* diamond cubic Si in Fd-3m, B on Si's site next to Ga on Si's site, charge -1, spin 1/2, about C3v symmetry, nucleus: Si with 1 B at 2.05 Å and 3 Si at 2.39 to 2.40 Å, 2.05 Å from the atom with the most spin, mean of 3 alike: PBEsol on HSE06 geometries (remark: probably depends on the cell's size; rough, as it's sensitive to the k-mesh; the isotropic part lacks core polarization) ²⁹Si isotropic hyperfine coupling constant 4.26 MHz, ²⁹Si anisotropic hyperfine parameter b (with A∥ = a + 2b) -1.39 MHz